{"compound": "freestanding (101)-oriented tetragonal ZrO2 (P42/nmc) thin film with a thickness of 6 cation layers", "system": "indexed on a 3.6 × 3.6 × 5.2 Å cell, with 2 H2O taken up on each face, doped with 2 N for O and 1 O vacancy per 45 Å² cell, dopants in the middle layers", "method": "LDA on r²SCAN+rVV10 geometries", "remark": "not checked against measurements; sensitive to the arrangement of H", "magnitude of the change on doping in the vacuum-level step [eV]": 0.15}
{"compound": "freestanding (101)-oriented tetragonal ZrO2 (P42/nmc) thin film with a thickness of 6 cation layers", "system": "indexed on a 3.6 × 3.6 × 5.2 Å cell, 2 H2O adsorbed on each face, 2 La substituting for Zr and 1 O vacancy per 45 Å² cell, dopants in the central layers", "method": "LDA on r²SCAN+rVV10 geometries", "remark": "not checked against measurements; sensitive to the arrangement of H", "magnitude of the change on doping in the vacuum-level step [eV]": 0.20}
{"compound": "freestanding (101)-oriented tetragonal ZrO2 (P42/nmc) thin film with a thickness of 6 cation layers", "system": "indexed on a 3.6 × 3.6 × 5.2 Å cell, with 2 H2O taken up on each face, doped with 1 Si for Zr per 45 Å² cell, dopants in the middle layers", "method": "LDA on r²SCAN+rVV10 geometries", "remark": "not checked against measurements; sensitive to the arrangement of H", "magnitude of the change on doping in the vacuum-level step [eV]": 0.00}